Calculations on a Hf₃Si(100) slab [P4₂/n] with DFT (r2SCAN) yield an electron work function of 3.63 eV.